Simulation summary

* Cs2KTaS4 (P212121): r2SCAN enthalpy of formation -1.52 eV atom⁻¹